Simulation summary

formula, space group, system, theory, remark, result, observed
monoclinic gallium aluminum antimonide (Ga3Al2Sb5), "C2, no. 5", "(100) surface, 9.7 Å slab", rev-vdW-DF2, -, ionization potential 5.0 eV, -
calcium metagermanate perovskite, "Pnma, no. 62", "tellurium substitutional on calcium, 1 of 8 replaced", r2SCAN+SOC, -, substitution energy 9.0 eV, -
tetragonal cerium iridium germanide (CeIrGe3), "I4mm, no. 107", "aluminum substitutional on germanium (4-fold site), 1 of 15 replaced", DFT (PBEsol), -, substitution energy -0.3 eV, -
Gd2O3, Ia-3, "V substituting for Gd (site 2 of 2), 1 in 16", DFT (PBEsol), -, calculated widest gap near the Fermi level 2.151 eV; calculated gap between filled and empty levels 0.508 eV, undoped Gd2O3 (Ia-3): band gap 5.3 eV (approximate)
monoclinic Pt-Pd-Sn compound Pt2Pd8Sn, "C2/m, no. 12", -, DFT (PBEsol), -, energy of formation -0.2 eV per atom, -
tetragonal V-Ru compound V8Ru(110) surface, "I4/mmm, no. 139", 12.6 Å slab, WC, doubtful: it includes the strain energy of another functional's geometry, surface energy 3.1 J/m², -
Ti2Ni2CuAl5, P4/mbm, "(100) surface, 13.0 Å film", DFT (r2SCAN), -, mean distance to the nearest neighbour 2.448 Å; distance between the film's outermost nuclei 12.21 Å; shortest distance between two atoms 2.306 Å, -
tetragonal Ni-In-Sn compound Ni9InSn2, "P4/mmm, no. 123", -, DFT (r2SCAN), -, density of states within about 0.4 eV of the Fermi level 0.718 states/eV per atom; spin polarisation near the Fermi level -31.14 %; largest spin moment on one atom 0.342 μB, -